DFT results

Formula & Method & γ$_{surf}$ [J/m^2] \\
\hline
L12 YPd$_3$(221) surface & DFT (r2SCAN) & 1.64 \\